Computed values

Compound	Space group	System	Method	Remark	Surface energy [J/m²]
Ga₃AlP₂As₂	Cm	(010) surface, 5.9 Å thick film	DFT-PBEsol	-	0.84
Sr₂ZrTiO₆	I4/m	(100) surface, 5.7 Å thick film	DFT-PBE	-	0.84
MoRuN₂	Pnnm	(100) surface, 9.9 Å thick film	DFT (LDA)	doubtful: it includes the strain energy of another functional's geometry	1.60
InAlPSb	R3m	(112̄0) surface, 4.3 Å thick film	PET-MAD-S 1.6 (machine-learned potential)	-	0.53